{"compound": "CoGeTeO6", "space_group": "P-31c", "method": "r²SCAN+U", "mean Co on-site force constant [N/m]": 122, "mean Ge on-site force constant [N/m]": 444, "mean Te on-site force constant [N/m]": 773, "mean O on-site force constant [N/m]": 264}
{"compound": "YCuS2", "space_group": "P3m1", "method": "r2SCAN", "mean Y on-site force constant [N/m]": 143, "mean Cu on-site force constant [N/m]": 51, "mean S on-site force constant [N/m]": 126}
{"compound": "delta′-NbN", "method": "r2SCAN", "mean Nb on-site force constant [N/m]": 382, "mean N on-site force constant [N/m]": 238}
{"compound": "CeB4O6(OH)2Cl", "space_group": "Cc", "method": "r²SCAN+U", "mean Ce on-site force constant [N/m]": 168, "mean H on-site force constant [N/m]": 276, "mean B on-site force constant [N/m]": 602, "mean O on-site force constant [N/m]": 456, "mean Cl on-site force constant [N/m]": 67}
{"compound": "Tb2O2S", "space_group": "P-3m1", "method": "r2SCAN", "mean Tb on-site force constant [N/m]": 223, "mean O on-site force constant [N/m]": 173, "mean S on-site force constant [N/m]": 118}
{"compound": "C8H6O2N2S4", "space_group": "P-1", "method": "r²SCAN+rVV10", "mean C on-site force constant [N/m]": 727, "mean H on-site force constant [N/m]": 230, "mean O on-site force constant [N/m]": 457, "mean N on-site force constant [N/m]": 730, "mean S on-site force constant [N/m]": 266}
{"compound": "α-LiAlH4", "space_group": "P21/c", "method": "r2SCAN", "mean Li on-site force constant [N/m]": 40, "mean Al on-site force constant [N/m]": 272, "mean H on-site force constant [N/m]": 84}
{"compound": "AgBiW2O8", "space_group": "I-4", "method": "r2SCAN", "mean Ag on-site force constant [N/m]": 55, "mean Bi on-site force constant [N/m]": 116, "mean W on-site force constant [N/m]": 944, "mean O on-site force constant [N/m]": 243}